Computed values

Task: estimate the DFT (r2SCAN) result for an In atom (bonded to 6 O; 3.51 Å from the defect) at interstitial H (charge +1; as a hydroxyl; nearest metals In at 2.5 Å, In at 2.7 Å, Zn at 2.8 Å, In at 2.9 Å and In at 3.0 Å) in amorphous In-Ga-Zn oxide (In:Ga:Zn = 5:1:3) (remark: not checked against measurements; a learned potential made the glass; without the cell's charged background, about 0.2 eV higher per unit of positive charge; with the core hole its sign may differ).
Answer: ΔE_B(In 1s, initial state) with respect to the pristine-film In average -0.01 eV and In 1s binding energy shift in the initial-state approximation, relative to the same atom without the defect 0.02 eV

Task: estimate the DFT (r2SCAN) result for an In atom (bonded to 6 O; to 5 O without the defect; 3.79 Å from the defect) at interstitial H (charge -1; as a hydroxyl; nearest metals In at 2.3 Å, In at 2.6 Å, In at 2.7 Å, In at 2.8 Å and In at 3.0 Å) in In₂O₃ in the amorphous state (remark: not checked against measurements; a learned potential made the glass; it may ionize in a larger cell; metals trap two of the electrons, and in HSE06 such forms are almost never as stable as charge +1; includes a lasting rearrangement of the glass; without the cell's charged background, about 0.2 eV higher per unit of positive charge; with the core hole its sign may differ).
Answer: ΔE_B(In 1s, initial state) with respect to the pristine-film In average -0.04 eV and In 1s binding energy shift in the initial-state approximation, relative to the same atom without the defect -0.13 eV

Task: estimate the DFT (r2SCAN) result for an In atom (bonded to 6 O; 2.77 Å from the defect) at interstitial H (charge +1; as a hydroxyl; nearest metals In at 2.7 Å, Ga at 2.7 Å, In at 2.8 Å, In at 2.8 Å and Ga at 3.2 Å) in amorphous In-Ga-Zn oxide (In:Ga:Zn = 4:2:3) (remark: not checked against measurements; a learned potential made the glass; without the cell's charged background, about 0.2 eV higher per unit of positive charge; with the core hole its sign may differ).
Answer: ΔE_B(In 1s, initial state) with respect to the pristine-film In average 0.05 eV and In 1s binding energy shift in the initial-state approximation, relative to the same atom without the defect 0.25 eV

Q: What does DFT (r2SCAN) give for an In atom (with a share of the trapped electrons; neighbours O at 2.17, 2.20, 2.21, 2.21 and 2.37 Å; nearest metal In at 2.87 Å; 4.89 Å from the defect) at interstitial H (charge -1; as a hydroxyl; nearest metals Zn at 2.5 Å, Zn at 2.6 Å, Zn at 2.7 Å, In at 2.8 Å and Zn at 3.0 Å) in indium zinc oxide (amorphous, 1 In per 1 Zn) (remark: not checked against measurements; a learned potential made the glass; it may ionize in a larger cell; metals trap two of the electrons, and in HSE06 such forms are almost never as stable as charge +1; includes a lasting rearrangement of the glass; without the cell's charged background, about 0.2 eV higher per unit of positive charge; with the core hole its sign may differ)?
A: The ΔE_B(In 1s, initial state) with respect to the pristine-film In average is 0.05 eV and the In 1s binding energy shift in the initial-state approximation, relative to the same atom without the defect is 0.31 eV.

Q: What does DFT (r2SCAN) give for an In atom (neighbours O at 2.13, 2.15, 2.17, 2.25 and 2.38 Å; H at 1.92 Å; nearest metal Ga at 3.14 Å; 1.92 Å from the defect) at an O vacancy holding two H (charge +2; as one H on metal and a hydroxyl; the missing O was bonded to 3 In and 1 Zn; nearest metals In at 2.1 Å, In at 2.1 Å, In at 2.6 Å, Zn at 2.7 Å and Ga at 3.2 Å) in a-InGaZnO₄ (cooling rate 3 K/ps) (remark: not checked against measurements; a learned potential made the glass; without the cell's charged background, about 0.2 eV higher per unit of positive charge; with the core hole its sign may differ)?
A: The ΔE_B(In 1s, initial state) with respect to the pristine-film In average is 0.36 eV and the In 1s binding energy shift in the initial-state approximation, relative to the same atom without the defect is 0.62 eV.

Q: What does DFT (r2SCAN) give for an In atom (with a share of the trapped electrons; neighbours O at 2.11, 2.12, 2.23 and 2.63 Å; nearest metal In at 2.86 Å; 2.5 Å from the defect) at an O vacancy holding one H (charge -1; as H on metal; the missing O was bonded to 2 In and 1 Zn; nearest metals In at 2.0 Å, Zn at 2.3 Å, In at 2.5 Å, Ga at 2.8 Å and Ga at 3.4 Å) in amorphous mixed oxide of indium, gallium and zinc in the atomic proportions 3:2:1 (remark: not checked against measurements; a learned potential made the glass; it may ionize in a larger cell; metals trap two of the electrons, and in HSE06 such forms are almost never as stable as charge +1; without the cell's charged background, about 0.2 eV higher per unit of positive charge; with the core hole its sign may differ)?
A: The ΔE_B(In 1s, initial state) with respect to the pristine-film In average is 0.02 eV and the In 1s binding energy shift in the initial-state approximation, relative to the same atom without the defect is 0.42 eV.

Q: What does DFT (r2SCAN) give for an In atom (neighbours O at 2.13, 2.16, 2.23, 2.23 and 2.51 Å; H at 1.85 Å; nearest metal In at 3.27 Å; 1.85 Å from the defect) at an O vacancy holding one H (charge -1; as H on metal; the missing O was bonded to 3 In; nearest metals In at 2.1 Å, In at 2.1 Å, In at 3.1 Å, In at 3.6 Å and Ga at 3.7 Å) in amorphous mixed oxide of indium, gallium and zinc in the atomic proportions 10:1:1 (remark: not checked against measurements; a learned potential made the glass; it may ionize in a larger cell; metals trap two of the electrons, and in HSE06 such forms are almost never as stable as charge +1; includes a lasting rearrangement of the glass; without the cell's charged background, about 0.2 eV higher per unit of positive charge; with the core hole its sign may differ)?
A: The ΔE_B(In 1s, initial state) with respect to the pristine-film In average is 0.12 eV and the In 1s binding energy shift in the initial-state approximation, relative to the same atom without the defect is 0.18 eV.

Task: estimate the DFT (r2SCAN) result for an In atom (with a share of the trapped electrons; neighbours O at 2.08, 2.26, 2.30 and 2.30 Å; nearest metal Zn at 2.89 Å; 1.92 Å from the defect) at an O vacancy (charge 0; the missing O was bonded to 2 In and 1 Zn; nearest metals In at 1.7 Å, Zn at 1.8 Å, In at 1.9 Å, In at 3.3 Å and Zn at 3.3 Å) in amorphous In-Ga-Zn oxide (In:Ga:Zn = 3:1:1) (remark: not checked against measurements; a learned potential made the glass; it may ionize in a larger cell; includes a lasting rearrangement of the glass; with the core hole its sign may differ).
Answer: ΔE_B(In 1s, initial state) with respect to the pristine-film In average 0.12 eV and In 1s binding energy shift in the initial-state approximation, relative to the same atom without the defect 0.19 eV

Q: What does DFT (r2SCAN) give for an In atom (bonded to 5 O; 2.97 Å from the defect) at interstitial H (charge -1; as H on metal; nearest metals In at 1.7 Å, Ga at 2.9 Å, In at 3.0 Å, In at 3.4 Å and In at 3.4 Å) in amorphous mixed oxide of indium, gallium and zinc in the atomic proportions 3:1:2 (remark: not checked against measurements; a learned potential made the glass; usually not the lowest form at this charge; without the cell's charged background, about 0.2 eV higher per unit of positive charge; with the core hole its sign may differ)?
A: The ΔE_B(In 1s, initial state) with respect to the pristine-film In average is 0.17 eV and the In 1s binding energy shift in the initial-state approximation, relative to the same atom without the defect is 0.07 eV.

Q: What does DFT (r2SCAN) give for an In atom (bonded to 5 O; to 6 O without the defect; 2.06 Å from the defect) at an O vacancy (charge +2; the missing O was bonded to 1 In and 2 Ga; nearest metals In at 2.1 Å, Ga at 2.2 Å, Ga at 2.3 Å, Ga at 2.7 Å and Ga at 3.2 Å) in indium gallium oxide (amorphous, 1 In per 1 Ga) (remark: not checked against measurements; a learned potential made the glass; includes a lasting rearrangement of the glass; without the cell's charged background, about 0.2 eV higher per unit of positive charge; with the core hole its sign may differ)?
A: The ΔE_B(In 1s, initial state) with respect to the pristine-film In average is 0.73 eV and the In 1s binding energy shift in the initial-state approximation, relative to the same atom without the defect is 0.23 eV.

Q: What does DFT (r2SCAN) give for an In atom (bonded to 6 O; 2.67 Å from the defect) at interstitial H (charge -1; as a hydroxyl; nearest metals In at 2.5 Å, Zn at 2.6 Å, In at 2.7 Å, In at 2.7 Å and In at 3.0 Å) in amorphous In-Ga-Zn oxide (In:Ga:Zn = 4:1:1) (remark: not checked against measurements; a learned potential made the glass; it may ionize in a larger cell; metals trap two of the electrons, and in HSE06 such forms are almost never as stable as charge +1; without the cell's charged background, about 0.2 eV higher per unit of positive charge; with the core hole its sign may differ)?
A: The ΔE_B(In 1s, initial state) with respect to the pristine-film In average is -0.29 eV and the In 1s binding energy shift in the initial-state approximation, relative to the same atom without the defect is -0.32 eV.

Q: What does DFT (r2SCAN) give for an In atom (bonded to 5 O; 2.93 Å from the defect) at an O vacancy (charge +2; the missing O was bonded to 2 In and 1 Ga; nearest metals Ga at 1.8 Å, In at 2.5 Å, In at 2.6 Å, In at 2.9 Å and In at 3.4 Å) in indium gallium oxide (amorphous, 2 In per 1 Ga) (remark: not checked against measurements; a learned potential made the glass; includes a lasting rearrangement of the glass; without the cell's charged background, about 0.2 eV higher per unit of positive charge; with the core hole its sign may differ)?
A: The ΔE_B(In 1s, initial state) with respect to the pristine-film In average is 0.09 eV and the In 1s binding energy shift in the initial-state approximation, relative to the same atom without the defect is 0.12 eV.

Task: estimate the DFT (r2SCAN) result for an In atom (neighbours O at 2.08, 2.15, 2.20, 2.24 and 2.26 Å; H at 1.84 Å; nearest metal Zn at 2.94 Å; 1.84 Å from the defect) at interstitial H (charge -1; as H on metal; nearest metals In at 1.8 Å, Zn at 1.9 Å, Zn at 1.9 Å, Zn at 2.3 Å and Ga at 3.2 Å) in amorphous mixed oxide of indium, gallium and zinc in the atomic proportions 2:1:1 (remark: not checked against measurements; a learned potential made the glass; usually not the lowest form at this charge; without the cell's charged background, about 0.2 eV higher per unit of positive charge; with the core hole its sign may differ).
Answer: ΔE_B(In 1s, initial state) with respect to the pristine-film In average -0.26 eV and In 1s binding energy shift in the initial-state approximation, relative to the same atom without the defect -0.21 eV

Task: estimate the DFT (r2SCAN) result for an In atom (bonded to 5 O; 3.25 Å from the defect) at an O vacancy (charge 0; the missing O was bonded to 3 In; nearest metals In at 1.8 Å, In at 1.9 Å, In at 2.5 Å, In at 3.2 Å and Zn at 3.5 Å) in amorphous mixed oxide of indium, gallium and zinc in the atomic proportions 2:1:2 (remark: not checked against measurements; a learned potential made the glass; with the core hole its sign may differ).
Answer: ΔE_B(In 1s, initial state) with respect to the pristine-film In average 0.04 eV and In 1s binding energy shift in the initial-state approximation, relative to the same atom without the defect 0.06 eV